With rev-vdW-DF2, we obtain for the reaction Mo((CH3)3CN)* + O* → Mo(CH3C(CH2)(CH3)N)* + OH* on Mo(111) a C-H distance in the transition state (breaking bond) of 1.48 Å, a H-O distance in the transition state (forming bond) of 1.24 Å, a magnitude of the transition state's imaginary frequency (rigid slab) of 1439 cm-1, a net Bader charge on the adsorbate in the transition state of -1.74 e and a zero-point correction to the forward barrier of -0.16 eV. With rev-vdW-DF2, we obtain for the reaction dmbd* → CH3C(CH2)C(CH2)CH2* + H* on Ru(10-15) (dmbd: 2,3-dimethylbutadiene) a C-H distance in the transition state (breaking bond) of 1.47 Å, a magnitude of the transition state's imaginary frequency (rigid slab) of 776 cm-1, a net Bader charge on the adsorbate in the transition state of -0.36 e and a zero-point correction to the forward barrier of -0.14 eV. With rev-vdW-DF2, we obtain for bond cleavage in adsorbed CH3CH yielding CH3C* + H* on the Mo/Si termination of tetragonal MoSi2(110) a C-H distance in the transition state (breaking bond) of 1.56 Å, a magnitude of the transition state's imaginary frequency (rigid slab) of 805 cm-1, a net Bader charge on the adsorbate in the transition state of -1.52 e and a zero-point correction to the forward barrier of -0.10 eV. Calculations on the reaction Ir(hfac)(CO)2* → Ir(CF3C(O)CC(CF3)O)(CO)2* + H* on Ir(211) (hfac: hexafluoroacetylacetonate) with rev-vdW-DF2 yield a C-H distance in the transition state (breaking bond) of 1.55 Å, a magnitude of the transition state's imaginary frequency (rigid slab) of 929 cm-1, a net Bader charge on the adsorbate in the transition state of -0.63 e and a zero-point correction to the forward barrier of -0.15 eV. Calculations on Rh(211): cyclo[C(CH2CH3)CH2CH2CH2CH2]* → cyclo[C(CH2CH3)CH2CH2CH2CH]* + H* with rev-vdW-DF2 yield a C-H distance in the transition state (breaking bond) of 1.42 Å, a magnitude of the transition state's imaginary frequency (rigid slab) of 439 cm-1, a net Bader charge on the adsorbate in the transition state of 0.01 e and a zero-point correction to the forward barrier of -0.07 eV. Calculations on CH3NCH(ads) → CH2NCH(ads) + H(ads) on Si-terminated IrSi(011) (axes b < a < c) with rev-vdW-DF2 yield a C-H distance in the transition state (breaking bond) of 1.66 Å, a magnitude of the transition state's imaginary frequency (rigid slab) of 590 cm-1, a net Bader charge on the adsorbate in the transition state of -0.69 e and a zero-point correction to the forward barrier of -0.19 eV. Calculations on the reaction Ti(N(CH3)2)2Cl2* → Ti(CH3NCH2)(N(CH3)2)Cl2* + H* on Al-terminated γ-TiAl(110) with rev-vdW-DF2 yield a C-H distance in the transition state (breaking bond) of 1.58 Å, a magnitude of the transition state's imaginary frequency (rigid slab) of 1072 cm-1, a net Bader charge on the adsorbate in the transition state of -2.02 e and a zero-point correction to the forward barrier of -0.21 eV. With rev-vdW-DF2, we obtain for CH3CH2CH3* → CH3CH2CH2* + H* on Co/Si-terminated CoSi(100) a C-H distance in the transition state (breaking bond) of 1.69 Å, a magnitude of the transition state's imaginary frequency (rigid slab) of 636 cm-1, a net Bader charge on the adsorbate in the transition state of -0.27 e and a zero-point correction to the forward barrier of -0.10 eV. With rev-vdW-DF2, we obtain for CH2C* → CHC* + H* on Al/Ir-terminated IrAl(110) a C-H distance in the transition state (breaking bond) of 1.39 Å, a magnitude of the transition state's imaginary frequency (rigid slab) of 734 cm-1, a net Bader charge on the adsorbate in the transition state of -0.66 e and a zero-point correction to the forward barrier of -0.16 eV. Calculations on the reaction Co(tmeda)* → Co(CH3N(CH2)CH2CH2N(CH3)CH3)* + H* on Al/Co-terminated CoAl(110) (tmeda: tetramethylethylenediamine) with rev-vdW-DF2 (remark: the program warned about an electronic state) yield a C-H distance in the transition state (breaking bond) of 1.49 Å, a magnitude of the transition state's imaginary frequency (rigid slab) of 996 cm-1, a net Bader charge on the adsorbate in the transition state of -0.22 e and a zero-point correction to the forward barrier of -0.18 eV. Calculations on cleavage of hydrogen from surface-bound CH3NCCH2, with CH2CNCH2 and H both staying adsorbed, on RuAl(100) terminated by aluminum with rev-vdW-DF2 (remark: the barrier may be too low, as DFT didn't follow the whole path) yield a C-H distance in the transition state (breaking bond) of 1.82 Å, a magnitude of the transition state's imaginary frequency (rigid slab) of 308 cm-1, a net Bader charge on the adsorbate in the transition state of -1.71 e and a zero-point correction to the forward barrier of -0.14 eV. Calculations on the reaction dmap* → CH3N(CH3)CH2C(CH3)O* + H* on Al-terminated θ-CuAl2(001) (dmap: 1-dimethylamino-2-propoxide) with rev-vdW-DF2 (remark: the saddle has no imaginary mode on a rigid slab) yield a C-H distance in the transition state (breaking bond) of 2.15 Å, a net Bader charge on the adsorbate in the transition state of -1.52 e and a zero-point correction to the forward barrier of -0.21 eV.